First-principles data

Formula	Space group	System	Theory	Remark	Result
subsurface S_i in Pd(100)	-	1.6 sulfur atoms per nm², in the most stable of the sites lying up to 2.15 Å under the surface	r2SCAN+rVV10 on rescaled rev-vdW-DF2 geometries	the same calculation in rev-vdW-DF2 missed its lab check on pure metals; a host atom moved far off its site	absorption energy (S taken from gaseous H2S minus H2, negative if exothermic) -0.37 eV; energy relative to S on the surface 2.28 eV
an extra Rh atom in amorphous GeSe2	-	mean over cells' lowest sites	r2SCAN	not checked against measurements; a learned potential made the glass; the guest binds to a flaw of the glass in some cells; an electronic state is unsure	transition level above valence band (+1/0) 0.58 eV; transition level above valence band (0/-1) 0.73 eV
ferroelectric orthorhombic hafnium(IV) oxide	-	Sc dopant on a Hf site adjacent to a Ta dopant on a Hf site, charge -1, spin 1/2, about C1 symmetry, nucleus: Hf with 7 O at 2.01 to 2.25 Å, 3.9 Å from the atom with the most spin	HSE06	hardly checked against measurements for such a metal; the electron may be partly the host's own; the isotropic part lacks core polarization	principal ¹⁷⁷Hf hyperfine value (smallest in size) 7.01 MHz; principal ¹⁷⁷Hf hyperfine value (middle in size) 7.10 MHz; principal ¹⁷⁷Hf hyperfine value (largest in size) 8.65 MHz
a free-standing (001) film of 6 cation layers cut from antipolar orthorhombic (Pbca) HfO2	-	indexed on a 10.0 × 5.2 × 5.0 Å cell, bare, doped with 2 Al for Hf and 1 O vacancy per 52 Å² cell, dopants in the outermost cation layer	one-shot HSE06 on r2SCAN+rVV10 orbitals and geometries	not checked against measurements	solution energy (taking up corundum and giving off monoclinic HfO2) 0.119 eV per Al
β-Si3N4(0001) slab terminated by 6.0 NH2 and 6.0 NH per square nanometer of surface	-	C atom (in C8H21N3Ta; bonded to 3 H and C; one of 5 alike) of the adsorbed product of the step N-Ta(NtBu)(NEt2)2* + NH3 → N-Ta(NtBu)(NH2)(NEt2)* + HNEt2 (earlier: Ta(NtBu)(NEt2)3 binds at N-H and loses NEt2 as HNEt2), 0.67 nm⁻² coverage	r2SCAN+rVV10	the product may have lower forms	bond length C-H 1.09 Å; bond length C-C 1.54 Å; height above the adsorbate-free surface's top heavy atom 3.5 Å
the gas-phase insertion ScBr3 + SiF2 → Sc(SiBrF2)Br2	-	-	ωB97X-D3(BJ)	a species has a lower isomer; the bond is only partly broken in the product	reaction entropy at 298 K and 1 bar -156.4 J/(mol K); zero-point contribution to the reaction enthalpy 5.8 kJ/mol
an adlayer of CO on Si/Ti-terminated Ti5Si3(0001)	-	1.44 nm² cell	rev-vdW-DF2	not checked against measurements; the program warned about an electronic state	mean adsorption energy per adsorbate (negative if bound) (0.7 per nm²) -2.62 eV
Al3Cu2	P-3m1, no. 164	free-standing 0.61 nm diameter [0001] nanowire, modeled as a periodic Al6Cu4 cell of 10 atoms	r2SCAN	partly reconstructed from the ideal cut	density of states at the Fermi level (broadened, with the Fermi level inside its gap) 0.0099 states/(eV atom)